## α-PbO2-type TiO2 with 2 Al for Ti and 1 Mo for Ti in 8 formula units, lowest arrangement found, stress-free, space group C2
r²SCAN+rVV10 results
remark: not checked against measurements; the α-PbO2-type cell's phonons weren't tested
shortest lattice parameter: 4.507 angstrom
median cell edge length: 4.838 angstrom
largest unit cell length: 5.468 angstrom
cell volume per formula unit: 29.81 Å^3
maximum atomic offset with respect to the ideal structure: 0.25 angstrom

## activated complex through which MoCl₄ and Si₂H₆ exchange ligands in the gas phase to form MoHCl₃ and SiH₃SiH₂Cl, via the spin-triplet route
ωB97X-D3(BJ) results
absolute frequency of the imaginary mode: 174 cm-1
d(Mo–Si) of the additional bond between the reactants: 2.88 angstrom
MBO of the extra Mo–Si bond between the two reactants: 0.34
sum of Hirshfeld charges on the atoms of the first reactant: -0.04 e
sum of atomic spin populations over the first reactant: 1.96

## am-InGaZnO₄, Ga atom (neighbours O at 1.83, 1.83, 1.86 and 1.89 Å; nearest metal Zn at 2.92 Å; 4.07 Å from the defect) at interstitial H (charge 0; as H on metal; nearest metals Zn at 1.8 Å, Zn at 2.7 Å, Ga at 3.0 Å, Ga at 3.3 Å and Ga at 3.3 Å)
HSE06 on r²SCAN geometries results
remark: a learned potential made the glass; this method's Ga and In couplings were 30 to 70% too small in two measured radicals; the isotropic part lacks core polarization; this form is never the stable one in HSE06
Ga-69 isotropic HFCC: 8.3 MHz
⁶⁹Ga hyperfine tensor eigenvalue closest to zero: 4.3 MHz
intermediate-magnitude ⁶⁹Ga A-tensor principal component: 5.0 MHz
principal ⁶⁹Ga hyperfine coupling constant of largest magnitude: 15.5 MHz

## tellurium-doped Si₃Ge (P-4m2) containing 2.5×10²⁰ cm⁻³ of substitutional Te_Ge (2.08% of that sublattice), ordered alloy supercell, periodic charge-neutral doping, pristine r2SCAN lattice constants, SOC not included
LAK on r²SCAN geometries results
remark: not checked against measurements; its carriers are neither clearly free nor bound
energy of the conduction valley at 0.33 of the way from Γ to Z relative to the band edge (undoped host): 0.156 eV

## a-Al₂O₃ (7.2 OH/nm²), reaction [C2H5S2]* + MoO2Cl2 → Cl* + [C2H5S2]MoO2Cl at a full inhibitor layer of 1,2-ethanedithiol (bound by ethanedithiol + OH* → C2H5S2* + H2O; 2.7 per nm²), 1.11 nm² surface unit cell, gas-phase pressure of 10 Pa
transition-state theory on r²SCAN+rVV10 results
remark: not checked against measurements; an unconfirmed saddle; in the adsorbed product the ligand only bridges to the surface; one patch of a glass that a learned potential made; the slab has a lower form; with estimated vibrations
log10(k_rev/s⁻¹) at 400 °C: 6.8

## a-In-Zn-O (cation ratio In:Zn = 1:3), O atom (neighbours Zn at 1.97 Å (which has 4 O), Zn at 2.07 Å (5 O), In at 2.17 Å (6 O), In at 2.24 Å (6 O); H at 2.12 Å; 2.12 Å from the defect) at interstitial H (charge 0; as H on metal; nearest metals Zn at 1.7 Å, Zn at 2.1 Å, Zn at 2.8 Å, Zn at 3.0 Å and Zn at 3.1 Å)
r²SCAN results
remark: a learned potential made the glass; the structure isn't a minimum in HSE06; this form is never the stable one in HSE06
¹⁷O a_iso: -57.0 MHz
smallest-magnitude ¹⁷O A-tensor principal component: -37.0 MHz
¹⁷O HFC tensor principal value of intermediate magnitude: -38.0 MHz
¹⁷O hyperfine tensor eigenvalue of greatest magnitude: -96.0 MHz

## P in place of one Ni atom 3.3 Å below the Ni/Si-terminated NiSi(010) surface, axes b < a < c
r²SCAN+rVV10 on rescaled rev-vdW-DF2 geometries results
remark: the same calculation in rev-vdW-DF2 missed its lab check on pure metals
reaction energy for substituting P for Ni, consuming PH₃(g) and releasing 3/2 H₂(g) and ferromagnetic Ni(s): 2.83 eV
solute segregation energy (zero at the corresponding site 5.0 Å deep, negative where this site is more stable): -0.19 eV

## m-ZrO₂ (space group P21/c) with substitutional La at 6.25% and Ce at 3.12% of cation sites plus charge-compensating vacancies at 1.56% of O sites, zero stress, one Zr₂₉La₂CeO₆₃ special quasirandom structure (SQS)
DFT-LDA results
remark: not checked against measurements
energy relative to the polar o-phase (Pca2_1): -9.6 meV per formula unit

## an isolated pair of neutral O atoms, lowest electronic state found, head-on collision, by centre-of-mass energy
scalar-relativistic ωB97M-V results
remark: not checked against measurements; the basis may hold a barely bound electron too tightly
classical turning point at 30 eV: 0.723 angstrom

## bixbyite indium oxide, C–H defect pair (C_{O}–Hᵢ), charge -1, C1 symmetry, local vibrational mode: the 2nd highest of 4, a bend or wag of H across its bond to C
PBEsol at r²SCAN's lattice results
harmonic vibrational wavenumber: 876 cm-1

## t-ZrO₂:Sc (P42/nmc) with 6.25% Sc on the cation sublattice and 1.56% charge-compensating V_O on the O sublattice, epitaxially strained to the (111) plane of the polar phase at -3% biaxial strain, in its own lowest-energy orientation, single Zr₃₀Sc₂O₆₃ SQS
HSE06 on r²SCAN+rVV10 geometries results
remark: the same calculation in r2SCAN+rVV10 missed its lab check; the tetragonal cell is distorted, and is tetragonal only on average
ΔE relative to the polar Pca2_1 film: -48.1 meV per formula unit

## reaction IrF6(g) + 3/2 SiHCl3(g) + 3/2 H2(g) → Ir(s) + 3/2 SiF4(g) + 9/2 HCl(g)
RPBE//rev-vdW-DF2 results
remark: this method missed its lab check, putting depositions too far uphill
electronic contribution to the reaction energy: -9.70 eV
thermodynamic driving force as ΔG of reaction at 200 °C, each gas at 1 bar: -10.99 eV
thermodynamic driving force as ΔG of reaction at 300 °C, each gas at 1 bar: -11.26 eV
thermodynamic driving force as ΔG of reaction at 400 °C, each gas at 1 bar: -11.52 eV

## orthorhombic Sr₃Tl₅ (Cmcm, no. 63), r2SCAN-optimized geometry with lattice parameters b < a < c
r²SCAN + spin-orbit coupling results
ballistic conductance per unit area across the (001) plane: 0.161 ×10¹⁵ S/m²
ballistic conductance per unit area across the (100) plane: 0.170 ×10¹⁵ S/m²
ballistic conductance per unit area across the (010) plane: 0.191 ×10¹⁵ S/m²
ballistic conductance per unit area across the (110) plane: 0.188 ×10¹⁵ S/m²
ballistic conductance per unit area across the (101) plane: 0.170 ×10¹⁵ S/m²
ballistic conductance per unit area across the (011) plane: 0.183 ×10¹⁵ S/m²

## clean Mo(110), HfCl4 adsorbed on a full inhibitor layer of trimethoxy(propyl)silane (bound by Si(nPr)(OMe)3 → SiC5H13O2* + CH2O* + ½ H2; 2.0 per nm²), slab cell with a surface area of 1.54 nm²
r²SCAN+rVV10 results
remark: it binds more strongly between the inhibitors
closest approach of the molecule's Cl to any inhibitor H atom: 2.69 angstrom
h(Hf) of the precursor above the uppermost heavy atom of the unperturbed layer: 1.4 angstrom
Bader charge of the adsorbate: -0.02 e

## Ga/Cl co-substituted anatase TiO₂ with 2 Ga on the Ti sublattice and 2 Cl on the O sublattice per 8 f.u., energetically preferred among sampled configurations, mechanically free, P21 structure
r²SCAN+rVV10 results
remark: not checked against measurements; the anatase cell is probably only metastable
O weight at the valence band maximum (VBM): 0.93
Ti contribution to the conduction band minimum: 0.97

## dissociation of adsorbed AlClF into adsorbed AlCl and F on the Al/Rh-terminated RhAl(110) surface
optB88-vdW//rev-vdW-DF2 results
remark: this method puts whole depositions too far uphill
reaction energy with each species adsorbed separately: 0.66 eV

## clean Ru(0001), (ethylcyclopentadienyl)(pyrrolyl)ruthenium adsorbed on a full inhibitor layer of aniline (bound by aniline → C6H6N* + ½ H2; 1.9 per nm²), less one molecule per cell,, slab cell with a surface area of 1.57 nm²
r²SCAN+rVV10 results
nearest-neighbour distance from the molecule's N to surface Ru: 2.10 angstrom
closest-contact distance r_min from adsorbate Ru to surface Ru: 2.55 angstrom
h(Ru) of the precursor above the uppermost heavy atom of the unperturbed layer: 0.0 angstrom
Bader charge of the adsorbate: -0.42 e

## tetragonal P42/nmc HfO₂ with La substituting 3.12% of the cation sites and F substituting 1.56% of the anion sites, zero stress, one Hf₃₁LaO₆₃F special quasirandom structure (SQS)
r²SCAN+rVV10 results
remark: not checked against measurements; the tetragonal cell is distorted, and is tetragonal only on average
isotropic aggregate bulk modulus, (KV + KR)/2: 190 GPa
VRH shear modulus: 60 GPa

## loss of one H atom from adsorbed C₂H₆ to the Cu(111) surface, leaving C₂H₅* and H*
harmonic transition-state theory on RPBE//rev-vdW-DF2 results
remark: the reactant is unbound in this method, so this means little
log₁₀ of the forward rate constant kf (s⁻¹) at 200 °C: -6.1
log₁₀ of the forward rate constant kf (s⁻¹) at 300 °C: -3.1
log₁₀ of the forward rate constant kf (s⁻¹) at 400 °C: -1.0

## Si (silicon), Mn at an interstitial site (Mnᵢ), charge +1, spin 2, about C3v symmetry, nucleus: Si with 4 Si at 2.34 to 2.35 Å, 4.81 Å from the atom with the most spin, mean of 3 alike
HSE results
remark: the isotropic part lacks core polarization
²⁹Si isotropic hyperfine coupling constant: -3.51 MHz
anisotropic ²⁹Si hyperfine constant b (A∥ = a + 2b): -0.65 MHz

## AlN (aluminum nitride), Ge–O defect pair (Ge_{Al}–O_{N}), ground-state configuration in each charge state
HSE results
remark: not checked against measurements
Ω_rel at q = 0: 5.5 Å^3
slope of the defect formation energy versus biaxial strain in the (001) plane (tensile positive) for charge state 0: -120 meV/%
lowest slope of formation energy vs. tensile strain among defect orientations, uniaxial stress along [100], charge 0: -72 meV/%
rate of change of the formation energy with uniaxial-stress tensile strain along [100], q = 0, highest value over orientations: 17 meV/%

## aqueous conversion of [Si(C6H6O7)(OH)2(H2O)] (trigonal bipyramidal, singlet, ligand bound by 1 alcohol O and 1 carboxyl O, protonated at carboxyl O ×2) to [Si(C6H6O7)(OH)2] (tetrahedral, singlet, ligand bound by 1 alcohol O and 1 carboxyl O, protonated at carboxyl O ×2), balanced by liquid water; ligand, in any protonation state: citrate
LC-ωPBE-D3(BJ)/SMD//B3LYP-D4 with no outer waters results
remark: not checked against measurements
ΔG°(25 °C): -16.7 kJ mol⁻¹

## one F atom replacing one O atom in amorphous In-Ga-Zn oxide (In:Ga:Zn atomic ratio 2:3:1), on a host O site, original nearest neighbours Ga (1.85 Å), Ga (2.02 Å) and In (2.09 Å)
HISS results
remark: a learned potential made the glass; not checked against measurements; one site in one model
(+1/-1) CTL below the CBM: -1.09 eV

## HfO₂ with the monoclinic P21/c structure and 6.25% cationic substitution by Ti, epitaxially strained to the (001) plane of the polar phase at -1% biaxial strain, in its own lowest-energy orientation, single Hf₃₀Ti₂O₆₄ SQS
r²SCAN+rVV10 results
remark: not checked against measurements
ΔE relative to the polar Pca2_1 film: -41.0 meV per formula unit

## thermal ALD of NbSi2 on Si-terminated NbSi2(10-12) from NbCl5, then Si3H8, doses: 10 Pa for 2 s then 100 Pa for 10 s, with 5 s purges
a mean-field microkinetic model on RPBE//rev-vdW-DF2 (worse than guessing on published processes) results
remark: this model missed its lab check; some by-products' volatility is assumed; saturation is unsure, as dense layers rebuild the surface; a dose's limit may be the assumed depth at some temperatures
onset temperature of the ALD window in a scan from 50 to 400 °C: 200 °C
atomic layer deposition window, upper temperature (scanned 50–400 °C): 400 °C

## rhombohedral Y₂Rh₃Ge (R3̄m, no. 166)
LAK results
remark: not checked against measurements
ballistic conductance per unit area across the (0001) plane: 0.746 ×10¹⁵ S/m²
ballistic conductance per unit area across the (101̄0) plane: 0.439 ×10¹⁵ S/m²
ballistic conductance per unit area across the (112̄0) plane: 0.425 ×10¹⁵ S/m²
ballistic conductance per unit area across the (101̄1) plane: 0.495 ×10¹⁵ S/m²
⟨G/A⟩ in the ballistic limit, averaged over all plane normals: 0.553 ×10¹⁵ S/m²

## gas-phase DEA reaction AsF₅ + e⁻ → AsF₄⁻ + F
PBE0-D3(BJ)//ωB97X-D3(BJ) results
remark: not checked against measurements
thermochemical threshold Eth(0 K): -0.18 eV

## aqueous-phase Si–O bond scission by HF in the Si model cluster SiH₂(SiH₃)-OH, explicit solvation by 3 further H2O, 1 mol dm⁻³ etchant, by an associative mechanism
ωB97M-V/SMD//B3LYP-D4 results
remark: this method missed its lab check
Gibbs free energy barrier at 25 °C (largest rise from the reactants or any preceding minimum): 57.4 kJ mol⁻¹
log10 of the Eyring rate constant per bond (s⁻¹) at 25 °C and 1 M etchant: 2.7
log_10 of the per-bond second-order Eyring rate constant (M⁻¹ s⁻¹) at 25 °C in the dilute limit: 2.7

## a-SiO₂ (4.1 OH/nm²), reaction O-H* + HfCp2Me2 → O-Hf(C5H5)Me2* + CpH (HfCp2Me2 = bis(cyclopentadienyl)dimethylhafnium), 1.45 nm² surface unit cell, gas-phase pressure of 10 Pa
transition-state theory on optB88-vdW//r²SCAN+rVV10 results
remark: r2SCAN+rVV10 missed its lab check on sticking probabilities; one patch of a glass that a learned potential made; the saddle may be that of another motion; the slab has a lower form; with estimated vibrations
log10 of the first-order rate constant for reaction of the adsorbed species, in s⁻¹, at 250 °C: -2.8

## cubic ZrN (zirconium nitride) (Fm3̄m, no. 225), freestanding 0.65-nm-thick (110)-oriented thin film, 4-atomic-layer-thick film
PBEsol on rescaled r²SCAN geometries results
remark: this method missed its lab check on elements' work functions
work function Φ: 3.04 eV

## dissociation of adsorbed CoH(PF₂) into adsorbed Co(PF₂) and H on the Al/Co-terminated CoAl(110) surface
harmonic transition-state theory on RPBE//rev-vdW-DF2 results
log₁₀ of the forward rate constant kf (s⁻¹) at 200 °C: 12.3
log₁₀ of the forward rate constant kf (s⁻¹) at 300 °C: 12.4
log₁₀ of the forward rate constant kf (s⁻¹) at 400 °C: 12.5
common logarithm of the rate constant of the back reaction in s⁻¹ per site, at 300 °C and unit coverages: 11.3

## an isolated pair of neutral B and Au atoms, lowest electronic state found, head-on collision, by centre-of-mass energy
scalar-relativistic ωB97M-V results
remark: not checked against measurements
classical turning point at 1 eV: 1.443 angstrom
classical turning point at 3 eV: 1.379 angstrom
classical turning point at 10 eV: 1.243 angstrom
classical turning point at 30 eV: 1.062 angstrom
classical turning point at 100 eV: 0.839 angstrom
classical turning point at 300 eV: 0.635 angstrom